| formula | symmetry | case | theory | result |
|---|---|---|---|---|
| HfSnS2Se2 | - | nanosheet | DFT-LDA | mean density of states in a window of roughly ±0.2 eV centred on EF 0.195 states/eV per atom |
| Heusler MoCo2Si | Fm-3m | - | vdW-DF-cx | mean density of states in a window of roughly ±0.2 eV centred on EF 1.689 states/eV per atom; mean magnitude of the group velocity on the Fermi surface 1.768 10⁵ m/s; near-EF spin polarization -40.34 %; largest atomic spin magnetic moment 0.619 μ_B |